DFT results

1. MgCd2Zn2Te5 (space group R3m): DD-PBE0 theoretical smallest valence-to-conduction band gap at the same k-point 1.619 eV
2. TiO2 (space group Pmmn): WC theoretical smallest valence-to-conduction band gap at the same k-point 3.002 eV [experimental value: TiO2 (anatase, I41/amd): smallest direct gap = 3.5 eV]
3. Ga2Al3P4As (space group Imm2), at 2 GPa: HSE06 theoretical smallest valence-to-conduction band gap at the same k-point 2.220 eV
4. CsRb2Na3Bi2 (space group R-3m): PBEsol+D3(BJ) theoretical smallest valence-to-conduction band gap at the same k-point 0.207 eV
5. ZnCdS2 (space group I-42d): HSE06 theoretical smallest valence-to-conduction band gap at the same k-point 2.620 eV
6. stannite-type CuMn2InSe4 (space group I-42m), -2.25% biaxial strain in the (001) plane: LDA theoretical smallest valence-to-conduction band gap at the same k-point 0.724 eV
7. Cs2NaLiZn2O4 (space group Cm): PBEsol+D3(BJ) theoretical smallest valence-to-conduction band gap at the same k-point 1.889 eV
8. Ba3NAs (space group P63/mmc): HISS theoretical smallest valence-to-conduction band gap at the same k-point 1.790 eV, directionally averaged hole effective mass (harmonic mean) 0.308 m_e
9. HfTiSe4 (space group P2/m), (100) plane strained biaxially by +2%: HSEsol theoretical smallest valence-to-conduction band gap at the same k-point 0.651 eV
10. K2Cd2OSe2 (space group C2/m), (010) plane strained biaxially by -3%: HSE06 theoretical smallest valence-to-conduction band gap at the same k-point 2.403 eV, elastic strain energy 8.236 meV per atom, average in-plane normal stress (+ tensile, − compressive) -1.759 GPa
11. KRb3Ag4Se4 (space group I4mm): HSE06 theoretical smallest valence-to-conduction band gap at the same k-point 1.388 eV
12. CaMg2AsBi (space group P3m1): r2SCAN theoretical smallest valence-to-conduction band gap at the same k-point 1.140 eV
13. Zn4S3Te (space group R3m), ε_[0001] = -3%, uniaxial: HSE06 theoretical smallest valence-to-conduction band gap at the same k-point 1.353 eV, elastic strain energy 6.759 meV per atom, uniaxial stress (+ tensile, − compressive) -3.231 GPa
14. GaAlN2 (space group R-3m), at 3 GPa: HSE06 theoretical smallest valence-to-conduction band gap at the same k-point 4.394 eV
15. InAl2BN4 (space group P-42m), at 7.5 GPa: SCAN theoretical smallest valence-to-conduction band gap at the same k-point 2.670 eV
16. Cd2SeTe (space group R3m): HSE06 theoretical smallest valence-to-conduction band gap at the same k-point 1.042 eV
17. CaBr3 (space group P-1), constrained to the SrBr3 lattice: HSE06 theoretical smallest valence-to-conduction band gap at the same k-point 2.750 eV
18. cubic elpasolite Cs2NaYF6: evGW0@r²SCAN theoretical smallest valence-to-conduction band gap at the same k-point 11.07 eV
19. AgBa2Br5 (space group C2/c): M06-SX theoretical smallest valence-to-conduction band gap at the same k-point 3.982 eV
20. CuPt-type InAlP2, at 1.5 GPa: BEEF-vdW theoretical smallest valence-to-conduction band gap at the same k-point 1.637 eV [experimental value: Al0.5In0.5P (alloy, F-43m): smallest direct gap = 2.61 eV (film, 6e+17 carriers per cm³, p-type cladding layer in laser structure, photoreflectance)]
21. Rb2LiSb (space group F-43m): DD-RSH-CAM theoretical smallest valence-to-conduction band gap at the same k-point 1.488 eV
22. NBrCl (space group P-1), +2.4% biaxial strain in the (100) plane, other dimensions held: MS-PBEl theoretical smallest valence-to-conduction band gap at the same k-point 2.418 eV
23. In2Ga3AsSb4 (space group Imm2): HSE06 theoretical smallest valence-to-conduction band gap at the same k-point 0.281 eV
24. PtGeS2Se (space group C2/m): optB88-vdW theoretical smallest valence-to-conduction band gap at the same k-point 0.746 eV